Computed values

GGA-PBE predicts that orthorhombic ScNbGa2 in Pmm2 has a density of states within about 0.2 eV of the Fermi energy of 0.694 states/eV per atom and a Fermi-surface average of vF of 3.057 10⁵ m/s.